First-principles data

We ran r²SCAN shifted to the HSE06 gap + SOC on CaBi4Si3O13 (P63) and found that its absorption threshold for vertical transitions at α = 1 μm⁻¹ is 4.14 eV, its computed absorption threshold measured from the band-gap energy is 0.13 eV, its absorption threshold for vertical transitions at α = 10 μm⁻¹ is 4.40 eV, its direct absorption coefficient at 589 nm is 0.00 per μm and its maximum theoretical PV efficiency for a 0.5-micrometer-thick absorber (direct absorption only) is 0.0 %. We ran DFT (r2SCAN) on RbNa3Cu2As2 (Pm) and found that its electron effective mass along b is 0.14 m_e, its electron effective mass at 4° from c* is 0.35 m_e and its m_e* (4° from [100]) is 0.53 m_e. We ran DFT (r2SCAN) on CuPdSb₄ (P2₁/c) and found that its ħω_p is 4.31 eV, its root-mean-square Fermi velocity is 5.73 ×10⁵ m/s, its ρ_0 × λ is 16.2 ×10⁻¹⁶ Ω m², its lowest plasma frequency ω_p is 4.15 eV, its maximum Drude plasma frequency is 4.40 eV and its ρλ product along the best axis is 15.4 ×10⁻¹⁶ Ω m². We ran r²SCAN+rVV10 shifted to the HSE06 gap on BiCu2GaSe4 (I-42m) and found that its long-wavelength limit of the optical refractive index n_∞ is 3.08, its electronic dielectric constant is 9.51, its RI at 589 nm is 3.82, its optical anisotropy Δn in the long-wavelength limit is 0.114, its birefringence at 589 nm is 0.463 and its absorption threshold for vertical transitions at α = 1 μm⁻¹ is 1.69 eV.